Computed values

rock-salt strontium oxide | DFT (r2SCAN) | hole conductivity effective mass (directional harmonic mean): 0.893 mₑ
K2ReICl5 (I4mm) | RPBE (remark: doubtful) | hole conductivity effective mass (directional harmonic mean): 1.881 mₑ
gold(I) bromide (P42/ncm), ultrathin sheet, thickness of 3 layers | PBE+D3(BJ) (remark: doubtful) | hole conductivity effective mass (directional harmonic mean): 0.509 mₑ
ordered PbS0.6Se0.2Te0.2 (R3m) | DFT (LDA) (remark: doubtful: the gap is so narrow that the bands may be inverted) | hole conductivity effective mass (directional harmonic mean): 0.093 mₑ
CsKAgInCl6 (F-43m) | DFT-PBEsol (remark: doubtful) | hole conductivity effective mass (directional harmonic mean): 0.603 mₑ
Cs2NbSbW2O12 (C2/m) | DFT (r2SCAN) | hole conductivity effective mass (directional harmonic mean): 1.759 mₑ
ordered InSe0.75S0.25 (Pmn21), ultrathin sheet, thickness of 2 layers | r²SCAN+D4 | hole conductivity effective mass (directional harmonic mean): 2.688 mₑ
HfZr2Se6 (R-3), sheet, 2 layers | PBE+D3(BJ) | hole conductivity effective mass (directional harmonic mean): 0.177 mₑ
Ga3Al2BP6 (Cm) | DFT-PBE | hole conductivity effective mass (directional harmonic mean): 0.277 mₑ | Hill-averaged shear modulus G_H: 57.36 GPa | isotropic Young's modulus in the Voigt–Reuss–Hill (VRH) scheme: 141.3 GPa | maximum phonon frequency at Γ (simulation cell): 592.8 1/cm | mixing energy relative to GaBP2 and GaAlP2 in the R3m structure: -5.271 meV per atom
LuScSiGeO7 (P1) | DFT-PBEsol (remark: doubtful) | hole conductivity effective mass (directional harmonic mean): 2.706 mₑ
BiSbSe2S (R3m) | PBE+D3(BJ) | hole conductivity effective mass (directional harmonic mean): 0.437 mₑ | Hill-averaged shear modulus G_H: 24.36 GPa | isotropic Young's modulus in the Voigt–Reuss–Hill (VRH) scheme: 60.34 GPa | C11: 89.68 GPa | C12: 26.53 GPa | C13: 23.23 GPa
ordered Ga2AsBr0.5Cl0.5 (Pm) | DFT-PBEsol | hole conductivity effective mass (directional harmonic mean): 0.643 mₑ | Hill-averaged shear modulus G_H: 9.72 GPa | isotropic Young's modulus in the Voigt–Reuss–Hill (VRH) scheme: 26.10 GPa | maximum phonon frequency at Γ (simulation cell): 288.8 1/cm | mixing energy relative to Ga2AsCl and Ga2AsBr in the Pmn21 structure: 2.017 meV per atom | ν_H: 0.343
Sn2SiGeO8 (I-4) | DFT-PBE (remark: doubtful) | hole conductivity effective mass (directional harmonic mean): 0.850 mₑ
ordered Ta0.75Nb0.25NO (Cm) | DFT-PBE (remark: doubtful) | hole conductivity effective mass (directional harmonic mean): 1.240 mₑ
ZrTi3SO7 (Cm) | revPBE | hole conductivity effective mass (directional harmonic mean): 2.104 mₑ
ordered ZnSe0.5S0.25Te0.25 (Pm) | DFT-PBEsol | hole conductivity effective mass (directional harmonic mean): 0.231 mₑ | Hill-averaged shear modulus G_H: 28.07 GPa | isotropic Young's modulus in the Voigt–Reuss–Hill (VRH) scheme: 73.31 GPa | maximum phonon frequency at Γ (simulation cell): 290.0 1/cm | mixing energy relative to Zn4Se3Te and Zn4S3Te in the Amm2 structure: 3.455 meV per atom | ν_H: 0.306
ordered In0.5Ga0.5S (R3m), ultrathin sheet, thickness of 2 layers | r²SCAN+rVV10 | hole conductivity effective mass (directional harmonic mean): 3.457 mₑ
SnGe2SeTe2 (P3m1) | DFT-PBE | hole conductivity effective mass (directional harmonic mean): 0.201 mₑ | Hill-averaged shear modulus G_H: 21.42 GPa | isotropic Young's modulus in the Voigt–Reuss–Hill (VRH) scheme: 52.41 GPa | C11: 80.71 GPa | C12: 19.40 GPa
ordered Ta0.5Nb0.5AsO5 (P4mm) | DFT (LDA) (remark: doubtful) | hole conductivity effective mass (directional harmonic mean): 3.211 mₑ
ordered Al0.5In0.5GaO3 (R3) | DFT-PBEsol (remark: doubtful) | hole conductivity effective mass (directional harmonic mean): 1.481 mₑ
ordered In0.4Al0.6P0.4As0.6 (R3m) | PBE+D3(BJ) | hole conductivity effective mass (directional harmonic mean): 0.249 mₑ
SnZrF6 (P2/c), ultrathin sheet, thickness of 2 layers | DFT (LDA) | hole conductivity effective mass (directional harmonic mean): 2.215 mₑ
HfZrO4 (Pban) | mBJ (remark: doubtful) | hole conductivity effective mass (directional harmonic mean): 1.596 mₑ
BiSb5Te9 (Cm), ultrathin sheet, thickness of 2 layers | PBE+D3(BJ) | hole conductivity effective mass (directional harmonic mean): 0.184 mₑ